Q: What does DFT (r2SCAN) give for HfTa14Nb (Cmmm)?
A: The unscreened plasma energy of free electrons is 6.55 eV, the least unscreened plasma energy over polarisations is 6.04 eV, the lowest plasmon is 21.47 eV, the plasmonic quality −ε1/ε2 at 633 nm is 0.92, the sunlight absorbed by an opaque piece is 31 % and the daylight through a 10 nm film is 47 %.

Q: What does DFT (r2SCAN) give for Ti2V2Mo3 (R-3m)?
A: The nearest neighbours (Mo–Mo) is 2.66 Å, the nearest neighbours (Ti–V) is 2.67 Å and the nearest neighbours (V–Mo) is 2.68 Å.